{"formula": "SnSi3", "sg": "Fmm2", "case": "(010) surface, 19.2 Å film, hydrogen-capped", "xc": "GGA-PBEsol", "VBM depth below vacuum [eV]": 4.28}
{"formula": "rhombohedral NbTaCN", "sg": "R3m, no. 160", "case": "(11-20) facet, 9.5 Å slab", "xc": "GGA-PBE", "N(E) within ~0.2 eV of E_F [states/eV per atom]": 0.464}
{"formula": "orthorhombic WVSi4", "sg": "Cmmm, no. 65", "case": "(010) facet, 11.7 Å slab", "xc": "r2SCAN+rVV10", "work function Φ [eV]": 4.49}
{"formula": "B1 barium telluride", "case": "(110) facet, 9.8 Å slab", "xc": "HSE", "calculated band gap [eV]": 2.25}
{"formula": "orthorhombic PtRuO4", "sg": "Cmmm, no. 65", "xc": "GGA-PBE", "enthalpy of formation [eV atom⁻¹]": -0.78}
{"formula": "tetragonal Ru2LaSi2", "sg": "I4/mmm, no. 139", "case": "Sb(Si), dopant: Sb, 25%", "xc": "GGA-PBEsol", "N(E) within ~0.4 eV of E_F [states/eV per atom]": 0.484}
{"formula": "monoclinic Al5Co4Ti3", "sg": "Pm, no. 6", "xc": "GGA-PBEsol", "unit cell dimension a [Å]": 5.408, "lattice parameter b [Å]": 3.618, "cell length c [Å]": 8.534}
{"formula": "cubic Fe3Ge", "sg": "Pm-3m, no. 221", "case": "(111) facet, 4.1 Å slab", "xc": "revPBE", "net spin moment [Bohr magnetons per atom]": 1.72}
{"formula": "r-BN", "sg": "R3m", "case": "sheet, 3 layers", "xc": "DFT-LDA", "remark": "doubtful", "VBM depth below vacuum [eV]": 5.84}
{"formula": "BiSb3SeS2Te3", "sg": "Cm", "xc": "HSE06@PBE", "calculated band gap [eV]": 0.84}
{"formula": "hexagonal Ba2CsPI2", "sg": "P-6m2, no. 187", "case": "S(I), 1 out of 8", "xc": "PBE+D3", "calculated widest gap in the density of states around E_F [eV]": 1.385, "calculated HOMO-LUMO gap [eV]": 0.000}
{"formula": "monoclinic ordered Pt2Ge0.25Si0.75", "sg": "C2/m, no. 12", "xc": "r2SCAN+rVV10", "N(E) within ~0.4 eV of E_F [states/eV per atom]": 0.248}
{"formula": "ZnFe2O4", "sg": "I41/amd", "case": "Co substituting for Fe, 1 in 8", "xc": "PBEsol+U", "total magnetization of the cell [μ_B]": 1, "maximum local spin moment [μ_B]": 4.214}
{"formula": "trigonal Hf2ScC3", "sg": "P-3m1, no. 164", "case": "(10-10) facet, 8.5 Å slab", "xc": "GGA-PBEsol", "calculated band gap [eV]": 0.00}
{"formula": "W2Mo3", "sg": "C2/m", "case": "(100) surface, 6.4 Å film", "xc": "GGA-PBEsol", "mean nearest-neighbour (NN) spacing [Å]": 2.601, "film thickness t from the outermost nuclear positions [Å]": 4.836, "shortest interatomic contact [Å]": 2.556}
{"formula": "cubic Cd4S3O", "sg": "Pm-3m, no. 221", "xc": "GGA-PBEsol", "bulk modulus [GPa]": 92}